Relaxed structures from a DFT study of an O vacancy near the interface of amorphous Al2O3 on amorphous SiO2

They can include metastable forms and reference structures, such as a clean host or a free molecule. Learned potentials proposed many of the starting structures, and made any amorphous part.

A reaction's end (Al52HO147Si35, charge +1), relaxed in r2SCAN:
235
Lattice="11 0 0 0 11 0 0 0 24.3453" pbc="T T T"
Al 5.317 1.016 0.121
Al 2.477 2.953 0.147
Al 2.392 8.445 0.051
O 2.859 6.382 0.195
Si 7.122 7.463 0.24
O 4.191 8.754 0.291
O 1.023 1.991 0.356
Si 8.888 5.201 0.423
O 4.051 2.189 0.497
Al 5.973 4.855 0.582
O 2.381 10.327 0.595
Al 0.877 0.248 0.744
Al 10.489 2.838 0.846
O 7.631 4.384 1.112
O 9.397 1.57 1.155
O 6.062 6.581 1.162
O 8.081 8.358 1.241
Al 9.833 7.8 1.257
Al 3.834 10.012 1.62
O 5.126 0.205 1.715
O 9.524 6.082 1.658
O 1.882 8.039 1.703
O 2.622 3.74 1.763
Al 2.369 6.345 1.939
O 5.417 4.14 2.067
Al 4.152 2.978 2.179
O 10.896 3.559 2.403
O 0.601 10.889 2.486
Al 8.489 1.295 2.567
O 10.51 8.565 2.616
Al 7.386 9.125 2.833
O 7.476 10.865 2.777
O 1.165 5.56 2.934
Al 5.42 6.807 2.913
O 5.765 8.504 2.914
Al 1.25 9.22 2.886
Al 7.113 4.136 2.996
Al 10.305 5.17 2.992
O 7.064 2.3 3.085
Al 1.498 3.705 3.195
O 3.677 6.454 3.18
O 3.054 9.9 3.184
Al 5.909 0.885 3.254
O 4.404 2.008 3.62
O 8.741 4.409 3.676
Al 0.309 0.895 3.914
O 1.651 2.01 3.873
O 6.356 5.641 3.917
O 9.587 1.375 3.957
O 8.36 8.39 4.076
O 10.155 6.283 4.33
Al 10.185 8.012 4.339
O 2.751 4.086 4.425
O 0.973 8.559 4.516
Al 3.853 10.294 4.693
O 5.536 10.845 4.67
Al 3.027 5.768 4.78
Al 3.142 2.349 4.982
Al 9.117 5.198 5.344
Al 9.399 2.372 5.413
O 10.871 3.308 5.406
O 0.234 10.907 5.441
O 2.979 0.544 5.597
O 3.549 8.804 5.612
O 4.402 5.715 5.82
Al 6.213 5.949 5.759
Al 7.872 8.225 5.793
O 7.995 6.399 6.016
Al 1.863 8.329 5.97
O 8.365 3.652 6.051
O 1.985 6.589 6.119
O 6.09 7.74 6.138
O 7.959 10.047 6.1
Al 6.489 0.038 6.221
O 9.825 8.361 6.175
Al 9.682 10.426 6.437
Al 1.579 0.152 6.58
O 6.542 1.678 6.598
O 9.479 1.232 6.739
O 3.521 2.967 6.673
O 10.293 5.477 6.719
Al 4.715 8.519 6.889
Al 10.977 3.924 7.019
O 6.098 4.604 7.021
Al 7.104 3.173 7.153
Al 4.336 4.548 7.263
O 1.669 9.513 7.344
O 5.582 9.997 7.253
Al 9.805 6.907 7.606
O 1.257 1.454 7.699
O 1.544 4.232 7.677
Al 1.832 5.944 7.834
Al 2.513 2.803 8.236
O 10.115 10.476 8.181
Al 10.497 1.31 8.329
O 3.535 5.868 8.332
O 10.123 3.107 8.37
O 0.453 6.967 8.451
O 8.756 8.114 8.514
O 3.976 8.74 8.521
O 8.711 5.689 8.746
O 7.352 3.287 8.959
O 4.245 3.603 8.969
Al 2.404 9.369 9.008
Al 5.7 9.598 8.991
Al 8.933 9.703 9.226
Al 8.973 4.041 9.337
O 7.316 10.376 9.32
Al 7.737 6.99 9.399
O 6.204 7.898 9.599
O 5.047 0.1 9.719
Al 5.819 3.624 9.839
O 1.919 2.722 9.925
O 2.413 10.844 9.961
Al 3.701 5.319 10.118
O 10.82 1.026 10.175
O 1.736 5.446 10.171
Al 0.657 6.871 10.231
O 1.868 8.204 10.315
O 5.599 5.268 10.397
Al 6.662 0.62 10.517
Al 1.572 1.232 10.79
O 9.515 9.856 10.842
O 8.283 1.212 10.936
O 9.767 4.152 10.889
O 5.905 2.37 11.109
O 7.763 6.734 11.134
O 3.976 6.858 11.104
Al 4.006 10.801 11.095
Si 9.645 0.404 11.208
Al 5.83 6.947 11.19
O 10.306 7.244 11.196
Al 1.507 3.949 11.261
Si 2.909 7.968 11.624
O 3.317 4.131 11.677
O 3.655 9.315 11.895
O 5.82 10.86 11.944
O 3.094 0.985 12.04
Si 9.032 7.061 12.147
O 0.938 2.361 12.173
O 7.573 3.954 12.238
Si 9.151 4.281 12.38
Si 6.435 2.911 12.603
O 0.905 4.931 12.613
O 10.186 0.617 12.724
O 5.962 7.748 12.75
O 1.993 7.359 12.795
O 9.241 5.738 13.053
O 8.537 8.217 13.169
Si 10.781 2.021 13.287
O 5.305 3.803 13.344
Si 3.706 3.993 13.268
O 9.712 3.192 13.402
Si 6.082 0.191 13.503
O 6.861 1.633 13.516
Si 1.666 5.95 13.565
Si 3.238 1.09 13.669
Si 7.022 8.349 13.785
O 3.09 2.666 14.003
O 3.099 5.286 14.039
O 4.639 0.477 14.18
O 6.828 9.943 14.184
O 2.112 0.18 14.389
O 0.187 1.805 14.834
O 0.74 6.327 14.825
O 6.919 7.553 15.206
Si 1.064 0.654 15.517
O 0.142 10.445 16.049
Si 0.048 6.486 16.239
O 10.439 7.985 16.418
O 9.819 5.483 16.563
O 1.86 1.234 16.778
Si 6.627 7.548 16.782
O 5.314 6.675 17.184
Si 10.762 9.357 17.151
H 6.481 8.935 17.273
O 1.135 6.245 17.402
O 7.824 6.853 17.609
O 1.498 3.643 17.698
O 8.642 1.545 17.779
O 3.213 8.053 17.81
Si 8.889 5.702 17.873
O 9.369 9.905 17.907
Si 1.787 2.122 18.099
O 8.183 4.252 18.12
Si 1.749 5.101 18.345
Si 4.163 6.808 18.288
O 0.819 9.167 18.339
Si 8.52 0.101 18.412
O 3.324 5.427 18.434
Si 8.118 2.815 18.767
Si 2.335 8.928 18.845
O 3.202 1.989 18.882
O 3.008 10.376 18.99
O 0.659 1.493 19.123
O 6.599 2.381 19.148
O 9.732 6.19 19.17
O 7.415 10.935 19.527
Si 3.369 0.685 19.834
O 1.01 5.095 19.787
O 4.702 7.153 19.797
O 9.076 2.589 20.04
O 4.91 0.55 20.235
Si 6.384 1.127 20.162
O 2.369 8.146 20.265
Si 10.666 5.745 20.425
Si 0.755 1.282 20.75
Si 3.681 7.53 21.021
O 2.304 0.868 21.07
O 10.657 0.203 21.225
O 9.75 4.736 21.302
Si 9.755 3.152 21.422
O 0.296 2.645 21.493
O 0.117 6.836 21.475
O 6.79 1.558 21.618
O 3.338 6.248 21.923
O 4.373 8.663 21.944
O 9.945 8.952 22.112
Si 9.992 10.491 22.557
O 8.89 2.596 22.653
Si 0.08 7.92 22.655
O 8.481 0.019 22.808
Si 7.763 1.461 22.913
O 1.579 8.459 22.895
O 2.481 4.102 23.239
Si 3.411 5.406 23.302
Si 5.063 9.192 23.287
O 5.151 10.771 23.291
O 6.471 8.402 23.483
O 4.948 4.957 23.584
O 8.035 6.299 23.873
O 10.833 10.612 23.898
O 10.579 7.456 24.114
O 6.844 1.765 24.187
O 10.024 4.245 24.24

A reaction's end (Al52HO147Si35, charge +1), relaxed in r2SCAN:
235
Lattice="11 0 0 0 11 0 0 0 24.3453" pbc="T T T"
Al 5.334 0.992 0.142
Al 2.38 8.414 0.051
Al 2.488 2.906 0.156
O 2.864 6.325 0.203
Si 7.108 7.404 0.241
O 1.038 1.938 0.367
Si 8.874 5.132 0.404
O 4.195 8.672 0.378
O 4.064 2.16 0.521
Al 5.974 4.809 0.588
O 2.415 10.28 0.607
Al 0.914 0.202 0.775
Al 10.499 2.79 0.841
O 7.627 4.338 1.139
O 9.416 1.522 1.169
O 6.047 6.537 1.171
Al 9.828 7.757 1.232
O 8.068 8.3 1.243
O 9.548 6.021 1.622
Al 3.862 9.969 1.648
O 5.138 0.184 1.745
O 1.84 7.985 1.689
O 2.619 3.704 1.774
Al 2.366 6.303 1.938
O 5.416 4.109 2.084
Al 4.152 2.95 2.198
O 10.904 3.538 2.385
O 0.624 10.848 2.51
Al 8.501 1.263 2.575
O 10.497 8.524 2.602
Al 7.388 9.093 2.83
O 7.487 10.834 2.787
Al 5.414 6.779 2.913
O 5.765 8.477 2.922
Al 1.246 9.17 2.885
Al 7.116 4.11 3.004
Al 10.302 5.14 2.99
O 1.17 5.529 2.959
O 7.075 2.27 3.097
Al 1.495 3.678 3.208
O 3.67 6.435 3.182
O 3.058 9.848 3.199
Al 5.918 0.862 3.271
O 4.409 1.986 3.642
O 8.746 4.378 3.687
Al 0.319 0.86 3.923
O 1.648 1.988 3.895
O 6.359 5.624 3.923
O 9.602 1.357 3.965
O 8.357 8.38 4.088
O 10.144 6.266 4.32
Al 10.174 7.993 4.335
O 2.754 4.062 4.438
O 0.961 8.536 4.521
Al 3.855 10.273 4.703
O 5.539 10.823 4.684
Al 3.016 5.751 4.78
Al 3.151 2.334 4.998
Al 9.117 5.193 5.348
Al 9.41 2.381 5.402
O 10.873 3.335 5.398
O 0.242 10.887 5.456
O 2.987 0.53 5.609
O 3.546 8.794 5.638
O 4.4 5.701 5.812
Al 6.212 5.944 5.759
Al 7.87 8.219 5.805
O 7.99 6.392 6.014
Al 1.856 8.32 5.978
O 8.372 3.649 6.06
O 1.982 6.58 6.126
O 7.965 10.044 6.111
Al 6.494 0.034 6.228
O 6.089 7.733 6.166
O 9.824 8.348 6.184
Al 9.685 10.43 6.441
Al 1.586 0.147 6.591
O 6.544 1.675 6.604
O 9.496 1.242 6.733
O 3.531 2.958 6.696
O 10.286 5.486 6.731
Al 4.717 8.52 6.914
Al 10.985 3.939 7.017
O 6.099 4.602 7.029
Al 7.108 3.171 7.153
Al 4.337 4.556 7.264
O 5.588 10 7.266
O 1.674 9.511 7.36
Al 9.805 6.922 7.614
O 1.264 1.456 7.705
O 1.553 4.239 7.684
Al 1.844 5.952 7.85
Al 2.513 2.805 8.244
O 10.113 10.487 8.187
Al 10.501 1.32 8.328
O 3.556 5.905 8.325
O 10.135 3.118 8.372
O 0.458 6.977 8.456
O 8.745 8.13 8.52
O 3.991 8.766 8.549
O 8.706 5.708 8.767
O 7.366 3.296 8.959
O 4.252 3.651 8.989
Al 2.418 9.396 9.017
Al 5.696 9.634 9.008
Al 8.917 9.725 9.224
Al 8.986 4.056 9.337
O 7.311 10.425 9.317
Al 7.731 7.011 9.419
O 5.042 0.149 9.724
O 6.217 7.951 9.656
Al 5.841 3.675 9.828
O 1.931 2.723 9.939
O 2.416 10.865 9.986
Al 3.736 5.35 10.111
O 10.82 1.041 10.18
O 1.77 5.464 10.151
Al 0.684 6.887 10.228
O 1.9 8.218 10.309
O 5.642 5.317 10.397
Al 6.66 0.678 10.506
Al 1.563 1.242 10.817
O 9.49 9.88 10.843
O 8.282 1.254 10.938
O 9.788 4.171 10.889
O 5.91 2.439 11.114
O 4.015 6.87 11.143
Al 4.012 10.844 11.112
Si 9.634 0.428 11.205
Al 1.525 3.963 11.25
O 7.79 6.787 11.162
Al 5.867 6.996 11.247
O 10.342 7.274 11.196
Si 2.942 7.995 11.614
O 3.326 4.155 11.68
O 3.714 9.328 11.877
O 5.817 10.942 11.947
O 3.07 0.974 12.098
O 0.939 2.376 12.197
O 7.596 4.022 12.238
Si 9.077 7.099 12.154
Si 9.182 4.313 12.383
Si 6.437 3.003 12.596
O 0.907 4.967 12.571
O 10.173 0.631 12.72
O 2.009 7.401 12.774
O 6.043 7.784 12.841
O 9.272 5.773 13.058
O 8.623 8.273 13.179
Si 10.775 2.022 13.306
O 5.315 3.906 13.341
Si 3.707 4.038 13.273
O 9.73 3.219 13.411
Si 6.102 0.292 13.495
O 6.857 1.737 13.522
Si 1.654 5.993 13.525
Si 3.245 1.117 13.724
Si 7.127 8.478 13.793
O 3.124 2.705 14.019
O 3.07 5.322 14.039
O 6.929 10.076 14.136
O 4.666 0.513 14.206
O 2.153 0.233 14.517
O 0.672 6.411 14.721
O 0.142 1.758 14.854
O 7.095 7.865 15.33
Si 1.037 0.658 15.607
Si 0.001 6.51 16.147
O 0.201 10.381 16.123
O 9.83 5.394 16.403
O 10.302 7.954 16.389
O 1.732 1.329 16.88
Si 6.9 8.153 16.887
O 1.157 6.318 17.243
Si 10.684 9.301 17.194
O 5.49 7.494 17.379
O 7.648 6.466 17.521
O 8.202 1.081 17.573
O 1.836 3.806 17.657
Si 8.949 5.371 17.743
H 6.795 6.021 17.651
O 8.265 3.904 17.957
O 3.244 8.503 17.968
O 9.367 9.81 17.982
Si 7.923 10.478 17.973
Si 1.891 2.279 18.149
Si 1.917 5.309 18.226
O 3.458 5.838 18.233
Si 4.218 7.274 18.359
O 0.699 8.973 18.388
Si 8.052 2.392 18.592
O 3.33 1.987 18.837
O 9.762 6.106 18.923
Si 2.153 9.055 19.035
O 6.551 2.163 19.188
O 0.776 1.893 19.282
O 2.464 10.574 19.392
O 7.122 10.575 19.376
O 1.136 5.29 19.659
O 9.079 2.303 19.848
O 4.705 7.339 19.906
Si 3.3 0.822 19.965
Si 6.306 0.817 20.093
O 4.787 0.342 20.213
Si 10.683 5.744 20.246
O 2.287 8.09 20.328
Si 0.832 1.486 20.874
O 9.7 4.655 20.904
Si 3.606 7.535 21.11
O 2.428 1.369 21.237
Si 9.54 3.108 21.211
O 0.084 0.13 21.299
O 10.935 6.803 21.395
O 6.722 1.105 21.583
O 0.013 2.619 21.681
O 3.342 6.177 21.917
O 4.226 8.65 22.088
O 9.969 9.013 22.07
O 8.422 2.893 22.345
Si 10.196 10.534 22.543
Si 0.002 7.874 22.605
O 8.812 0.324 22.749
Si 7.716 1.496 22.785
O 1.53 8.307 22.91
O 2.47 4.053 23.247
Si 3.408 5.35 23.312
Si 5.035 9.141 23.37
O 5.108 10.712 23.377
O 6.448 8.346 23.485
O 4.944 4.899 23.592
O 7.984 6.217 23.87
O 10.445 7.393 24.036
O 10.904 10.466 23.971
O 6.843 1.727 24.112
O 9.962 4.136 24.189

A reaction's end (Al52HO147Si35, charge +1), relaxed in HSE06:
235
Lattice="11 0 0 0 11 0 0 0 24.3453" pbc="T T T"
Al 5.329 1.027 0.11
Al 2.48 2.938 0.145
Al 2.373 8.466 0.058
O 2.87 6.372 0.206
Si 7.122 7.458 0.255
O 4.173 8.763 0.306
O 1.02 1.982 0.359
Si 8.89 5.203 0.433
O 4.054 2.183 0.501
Al 5.984 4.853 0.589
O 2.36 10.333 0.611
Al 0.852 0.249 0.782
Al 10.495 2.844 0.858
O 7.637 4.392 1.135
O 9.428 1.567 1.192
O 6.065 6.578 1.175
Al 9.844 7.806 1.243
O 8.087 8.352 1.248
Al 3.824 10.042 1.608
O 5.131 0.216 1.714
O 9.538 6.087 1.659
O 1.877 8.037 1.706
O 2.626 3.72 1.765
Al 2.38 6.351 1.938
O 5.425 4.13 2.07
Al 4.159 2.969 2.176
O 10.909 3.572 2.41
O 0.611 10.897 2.526
Al 8.495 1.294 2.581
O 10.518 8.562 2.611
Al 7.401 9.125 2.834
O 7.478 10.866 2.784
O 1.187 5.562 2.946
Al 5.433 6.803 2.918
O 5.794 8.49 2.939
Al 1.253 9.225 2.886
Al 7.12 4.136 2.997
Al 10.315 5.177 2.993
O 7.071 2.299 3.094
Al 1.512 3.711 3.193
O 3.688 6.459 3.179
O 3.065 9.903 3.18
Al 5.913 0.887 3.25
O 4.401 2.005 3.622
O 8.747 4.414 3.683
Al 0.307 0.909 3.939
O 1.645 2.026 3.897
O 6.356 5.633 3.926
O 9.583 1.373 3.979
O 8.38 8.408 4.082
O 10.162 6.287 4.331
Al 10.19 8.016 4.334
O 2.766 4.089 4.426
O 0.97 8.579 4.519
Al 3.855 10.314 4.686
O 5.538 10.858 4.675
Al 3.037 5.772 4.765
Al 3.142 2.357 4.983
Al 9.119 5.204 5.34
Al 9.392 2.38 5.423
O 10.861 3.31 5.421
O 0.232 10.917 5.463
O 2.976 0.554 5.6
O 3.556 8.826 5.612
O 4.4 5.727 5.822
Al 6.213 5.954 5.758
Al 7.881 8.229 5.791
O 7.996 6.404 6.013
Al 1.874 8.347 5.961
O 8.365 3.663 6.061
O 1.992 6.606 6.098
O 6.099 7.745 6.149
O 7.964 10.049 6.107
Al 6.496 0.045 6.218
O 9.826 8.358 6.181
Al 9.681 10.439 6.441
Al 1.582 0.162 6.588
O 6.552 1.68 6.604
O 9.475 1.241 6.749
O 3.509 2.978 6.684
O 10.294 5.485 6.718
Al 4.726 8.539 6.88
Al 10.957 3.927 7.028
O 6.087 4.605 7.018
Al 7.098 3.18 7.15
Al 4.326 4.557 7.258
O 1.682 9.521 7.347
O 5.592 10.01 7.258
Al 9.808 6.92 7.594
O 1.256 1.459 7.71
O 1.524 4.238 7.684
Al 1.822 5.949 7.792
Al 2.497 2.817 8.24
O 10.108 10.487 8.185
Al 10.493 1.316 8.328
O 3.511 5.866 8.323
O 10.113 3.11 8.382
O 0.46 6.959 8.447
O 8.768 8.12 8.519
O 3.99 8.75 8.515
O 8.71 5.697 8.741
O 7.341 3.299 8.957
O 4.234 3.621 8.979
Al 2.418 9.375 9.004
Al 5.697 9.603 8.991
Al 8.929 9.711 9.225
Al 8.96 4.051 9.333
O 7.309 10.368 9.338
Al 7.745 6.999 9.39
O 6.21 7.896 9.591
O 5.047 0.101 9.731
Al 5.812 3.628 9.836
O 1.925 2.721 9.937
O 2.413 10.844 9.968
Al 3.69 5.308 10.1
O 10.816 1.027 10.175
O 1.74 5.436 10.198
Al 0.67 6.862 10.22
O 1.876 8.201 10.301
O 5.599 5.268 10.389
Al 6.657 0.618 10.524
Al 1.563 1.23 10.794
O 9.51 9.861 10.841
O 8.274 1.208 10.933
O 9.729 4.16 10.893
O 5.909 2.386 11.118
O 7.769 6.742 11.125
O 3.98 6.849 11.084
Al 3.993 10.804 11.097
Si 9.639 0.408 11.202
Al 5.824 6.938 11.152
O 10.321 7.237 11.191
Al 1.522 3.943 11.282
Si 2.917 7.96 11.601
O 3.325 4.125 11.69
O 3.676 9.297 11.869
O 5.806 10.877 11.954
O 3.073 0.96 12.065
Si 9.045 7.05 12.126
O 0.931 2.355 12.177
O 7.564 3.967 12.286
Si 9.145 4.277 12.39
Si 6.424 2.922 12.614
O 0.919 4.92 12.636
O 10.172 0.62 12.715
O 5.961 7.731 12.729
O 2.013 7.35 12.776
O 9.236 5.743 13.053
O 8.54 8.211 13.153
Si 10.776 2.01 13.295
Si 3.7 3.989 13.279
O 9.721 3.193 13.404
O 5.301 3.814 13.367
Si 6.06 0.214 13.509
O 6.842 1.645 13.529
Si 1.678 5.957 13.566
Si 3.217 1.08 13.693
Si 7.025 8.397 13.693
O 3.093 2.661 14.007
O 3.108 5.289 14.05
O 4.626 0.47 14.196
O 6.819 9.946 14.152
O 2.107 0.179 14.43
O 0.168 1.771 14.834
O 0.758 6.378 14.812
O 6.886 7.607 15.174
Si 1.033 0.628 15.552
O 0.153 10.398 16.066
Si 0.061 6.521 16.226
O 10.404 7.977 16.437
O 9.857 5.461 16.508
Si 6.612 7.027 16.567
O 1.81 1.246 16.801
H 7.096 10.511 16.906
O 5.193 6.8 17.142
Si 10.665 9.37 17.203
O 1.146 6.251 17.377
O 7.75 6.607 17.523
O 8.557 1.461 17.675
O 1.516 3.657 17.7
Si 8.962 5.541 17.843
O 3.179 8.147 17.851
O 9.303 9.89 17.886
Si 8.065 10.921 17.936
Si 1.787 2.132 18.122
O 8.264 4.119 18.054
Si 1.733 5.112 18.337
Si 4.069 6.891 18.34
O 3.308 5.479 18.43
O 0.753 9.134 18.372
Si 8.156 2.654 18.704
O 3.23 2.009 18.845
Si 2.254 8.98 18.903
O 9.71 6.178 19.111
O 2.879 10.431 19.099
O 0.704 1.548 19.194
O 6.622 2.374 19.166
O 7.326 10.889 19.397
O 0.984 5.129 19.766
O 4.698 7.183 19.803
Si 3.368 0.755 19.865
O 9.125 2.547 19.985
Si 6.405 1.046 20.096
O 4.895 0.549 20.216
O 2.362 8.127 20.281
Si 10.63 5.756 20.402
Si 0.796 1.367 20.819
Si 3.672 7.537 21.049
O 2.369 1.043 21.129
O 9.687 4.753 21.236
O 10.823 0.237 21.395
Si 9.709 3.164 21.365
O 0.064 6.855 21.444
O 0.262 2.723 21.518
O 6.788 1.435 21.58
O 3.36 6.237 21.93
O 4.369 8.658 21.969
O 9.957 8.982 22.118
O 8.812 2.66 22.593
Si 0.059 7.919 22.646
Si 10.037 10.502 22.619
O 8.548 0.069 22.852
Si 7.752 1.466 22.861
O 1.569 8.423 22.903
O 2.496 4.098 23.251
Si 3.423 5.4 23.316
Si 5.057 9.191 23.309
O 5.131 10.764 23.315
O 6.459 8.399 23.51
O 4.959 4.957 23.596
O 8.021 6.289 23.888
O 10.801 10.505 24.02
O 6.841 1.775 24.147
O 10.552 7.425 24.092
O 10.01 4.234 24.251

A reaction's end (Al52HO147Si35, charge +1), relaxed in HSE06:
235
Lattice="11 0 0 0 11 0 0 0 24.3453" pbc="T T T"
Al 5.338 0.991 0.144
Al 2.386 8.387 0.068
Al 2.501 2.918 0.171
O 2.869 6.326 0.213
Si 7.116 7.402 0.27
O 1.057 1.957 0.4
Si 8.87 5.118 0.418
O 4.192 8.682 0.382
O 4.076 2.167 0.533
Al 5.975 4.816 0.606
O 2.386 10.258 0.616
Al 0.901 0.212 0.746
Al 10.506 2.781 0.858
O 9.446 1.492 1.185
O 7.621 4.335 1.152
O 6.05 6.537 1.19
Al 9.825 7.734 1.255
O 8.075 8.284 1.276
O 9.564 6.001 1.624
Al 3.839 9.986 1.639
O 5.13 0.183 1.745
O 1.852 7.97 1.708
O 2.634 3.716 1.785
Al 2.376 6.288 1.954
O 5.421 4.109 2.098
Al 4.158 2.952 2.212
O 10.909 3.535 2.397
O 0.611 10.845 2.489
Al 8.502 1.252 2.576
O 10.505 8.516 2.607
O 7.482 10.829 2.789
Al 5.421 6.768 2.934
Al 7.391 9.088 2.85
Al 1.247 9.172 2.88
Al 7.116 4.103 3.014
Al 10.308 5.128 3.003
O 1.176 5.52 2.973
O 5.781 8.458 2.953
O 7.077 2.262 3.091
Al 1.501 3.675 3.215
O 3.678 6.421 3.194
O 3.056 9.86 3.198
Al 5.918 0.857 3.271
O 4.408 1.982 3.648
O 8.746 4.372 3.693
Al 0.316 0.856 3.912
O 1.645 1.986 3.9
O 6.36 5.61 3.937
O 9.601 1.355 3.967
O 8.373 8.391 4.101
O 10.138 6.265 4.318
Al 10.181 7.992 4.344
O 2.759 4.055 4.444
O 0.963 8.544 4.522
Al 3.853 10.284 4.702
O 5.538 10.828 4.689
Al 3.024 5.742 4.789
Al 3.147 2.331 5.005
Al 9.411 2.389 5.396
O 10.863 3.354 5.393
Al 9.117 5.193 5.352
O 0.241 10.888 5.451
O 2.981 0.533 5.612
O 3.551 8.805 5.636
O 4.401 5.701 5.825
Al 6.213 5.941 5.77
Al 7.88 8.217 5.814
O 7.989 6.391 6.014
Al 1.865 8.327 5.975
O 8.372 3.65 6.066
O 1.99 6.587 6.122
O 7.968 10.044 6.115
Al 6.497 0.033 6.232
O 6.096 7.731 6.175
O 9.825 8.344 6.189
Al 9.684 10.441 6.436
Al 1.579 0.149 6.591
O 6.557 1.671 6.605
O 9.505 1.249 6.723
O 3.521 2.96 6.704
O 10.285 5.492 6.731
Al 4.724 8.529 6.906
Al 10.968 3.939 7.019
O 6.093 4.593 7.026
Al 7.106 3.169 7.155
Al 4.334 4.551 7.274
O 5.595 10.001 7.272
O 1.679 9.514 7.358
Al 9.805 6.921 7.618
O 1.258 1.458 7.704
O 1.536 4.238 7.683
Al 1.837 5.948 7.837
Al 2.501 2.812 8.246
O 10.1 10.498 8.18
Al 10.497 1.325 8.322
O 3.539 5.887 8.33
O 10.121 3.12 8.372
O 0.46 6.966 8.459
O 8.746 8.131 8.518
O 3.993 8.761 8.538
O 8.704 5.714 8.758
O 7.355 3.303 8.959
O 4.25 3.645 8.994
Al 2.423 9.389 9.017
Al 5.695 9.621 9.012
Al 8.915 9.726 9.22
Al 8.97 4.063 9.332
O 7.304 10.406 9.334
Al 7.733 7.015 9.417
O 6.214 7.936 9.649
O 5.039 0.127 9.735
Al 5.834 3.666 9.84
O 1.931 2.722 9.942
O 2.411 10.857 9.983
Al 3.727 5.34 10.114
O 10.813 1.043 10.172
O 1.765 5.454 10.17
Al 0.685 6.877 10.231
O 1.901 8.207 10.308
O 5.629 5.306 10.402
Al 6.651 0.656 10.524
Al 1.556 1.238 10.809
O 9.507 9.878 10.829
O 8.272 1.231 10.94
O 9.736 4.169 10.892
O 5.911 2.429 11.123
O 4.011 6.862 11.137
Al 4 10.829 11.116
Si 9.633 0.423 11.196
O 7.786 6.774 11.152
Al 5.864 6.98 11.24
O 10.336 7.262 11.188
Al 1.531 3.959 11.267
Si 2.937 7.979 11.614
O 3.32 4.147 11.698
O 3.699 9.314 11.877
O 5.791 10.935 11.957
O 3.05 0.953 12.099
Si 9.069 7.091 12.143
O 0.93 2.373 12.188
O 7.567 4.014 12.283
Si 9.151 4.31 12.389
Si 6.417 2.982 12.617
O 0.901 4.957 12.588
O 10.173 0.63 12.709
O 2.009 7.38 12.775
O 6.04 7.764 12.829
O 9.26 5.771 13.052
O 8.611 8.274 13.151
Si 10.763 2.023 13.29
Si 3.687 4.018 13.292
O 9.72 3.215 13.403
O 5.289 3.87 13.364
Si 6.077 0.267 13.508
O 6.83 1.711 13.535
Si 1.644 5.983 13.542
Si 3.226 1.093 13.722
Si 7.118 8.455 13.786
O 3.099 2.677 14.02
O 3.05 5.298 14.06
O 6.904 10.049 14.131
O 4.638 0.487 14.212
O 2.122 0.207 14.506
O 0.672 6.427 14.741
O 0.126 1.758 14.841
O 7.125 7.825 15.299
Si 1.037 0.687 15.597
Si 10.998 6.507 16.17
O 0.171 10.447 16.193
O 9.832 5.419 16.434
O 10.332 7.995 16.414
O 1.781 1.365 16.83
Si 6.985 7.863 16.879
Si 10.777 9.295 17.21
O 1.162 6.35 17.263
O 5.487 7.535 17.346
O 8.227 1.08 17.562
O 1.793 3.829 17.632
O 7.812 6.662 17.561
Si 8.886 5.461 17.754
O 8.252 3.947 17.933
Si 7.815 10.477 17.89
O 3.239 8.416 17.952
Si 1.888 2.307 18.11
Si 1.924 5.319 18.224
O 3.478 5.794 18.211
O 9.468 9.874 18.209
Si 4.263 7.215 18.33
O 0.73 8.988 18.439
Si 8.053 2.438 18.544
O 3.308 2.042 18.838
O 9.786 6.05 18.969
Si 2.227 9.038 19.029
O 6.553 2.179 19.136
H 9.819 10.079 19.099
O 0.752 1.866 19.199
O 2.534 10.578 19.254
O 7.137 10.606 19.366
O 1.179 5.301 19.673
O 9.068 2.341 19.816
Si 3.299 0.829 19.908
O 4.719 7.298 19.887
Si 6.309 0.854 20.057
O 4.788 0.383 20.175
Si 10.716 5.721 20.266
O 2.345 8.147 20.364
Si 0.783 1.423 20.774
O 9.781 4.633 20.986
O 10.941 0.074 21.07
Si 3.657 7.524 21.105
O 2.361 1.265 21.174
Si 9.549 3.087 21.199
O 10.969 6.797 21.406
O 6.692 1.153 21.554
O 0.004 2.521 21.648
O 3.361 6.183 21.928
O 9.981 8.993 22.045
O 4.296 8.623 22.084
O 8.447 2.855 22.342
Si 10.175 10.537 22.44
Si 0.014 7.867 22.613
O 8.765 0.268 22.678
Si 7.705 1.474 22.755
O 1.534 8.3 22.933
O 2.489 4.056 23.256
Si 3.421 5.355 23.32
Si 5.049 9.142 23.384
O 5.093 10.712 23.384
O 6.468 8.367 23.532
O 4.952 4.907 23.61
O 10.985 10.604 23.798
O 7.985 6.214 23.896
O 10.433 7.434 24.048
O 6.857 1.69 24.097
O 9.948 4.115 24.207
